Within r²SCAN+D3(BJ)-ATM, LuScSe$_{2}$O$_{6}$F$_{2}$ (space group Pm) is found to have a ⟨ε$_{∞}$⟩ of 3.082 and a directionally averaged long-wavelength refractive index of 1.756.
Fe$_{3}$Al$_{2}$Sn (space group P-3m1) was studied in DFT (r2SCAN) (remark: doubtful), where its atomic volume equals 13.8 Å3/atom.
Zr$_{2}$N$_{2}$O (space group I4/mmm) was studied in DFT-PBEsol (remark: doubtful: two programs disagree under PBEsol), where its average linear CTE at 300 K equals 0.499 10⁻⁶/K and its average Grüneisen parameter at 300 K equals 0.131.
Cd2Mg3S2Te3 (space group R3m) was studied in WC, where its calculated lowest direct band-gap energy E$_{dir}$ equals 0.555 eV.
Mg$_{3}$HfZr$_{5}$N$_{3}$ (space group Cm) was studied in DFT (r2SCAN), where its ΔE$_{f}$ equals -0.97 eV per atom.
InNiSb (space group F-43m) was studied in LDA (VWN), where its mean density of states in a window of roughly ±0.2 eV centred on E$_{F}$ equals 0.380 states/eV per atom and its Fermi-surface average of v$_{F}$ equals 7.508 10⁵ m/s.
Experiment gives As2Te3 (C2/m) a = 14.4 Å (300 K, on the paper's own axes). Experiment gives unstrained As2Te3 (C2/m) a density of 6 g/cm³ (300 K). Within HSE06+D3, monoclinic diarsenic tritelluride (biaxial ε$_{∥}$ = +2%, (001) plane) is found to have a lattice parameter along the a axis of 14.75 Å, a b lattice parameter of 4.072 Å, a lattice constant c of 9.791 Å, a density of 6.049 g/cm³, an average distance from each atom to its closest neighbor of 2.684 Å and a shortest Te–neighbor distance in the first coordination shell of 2.623 Å.
Within DFT-PBEsol, titanium(II) telluride (TiTe) (space group Pnma) is found to have a ΔE$_{f}$ of -0.74 eV per atom.
Within hybrid DFT (HSE06), Dy$_{4}$Pt$_{4}$BiSb$_{3}$ (space group P-43m) (remark: doubtful: it includes the strain energy of another functional's geometry) is found to have a DyPtSb–DyPtBi mixing energy (F-43m endmembers as reference) of -173.5 meV/atom.
Within DFT (r2SCAN), L12 TiPd$_{3}$ (-3% strain applied along the [111] axis) (remark: without LO-TO splitting) is found to have a highest optical phonon frequency at Γ of 233 cm-1.
ZrPtSn (space group P-62m) was studied in DFT-PBEsol, where its atomic volume equals 19.5 Å3/atom.
NbMo (space group Cmmm) was studied in PET-OMAD-S (machine-learned potential), where its B$_{0}$ equals 202 GPa.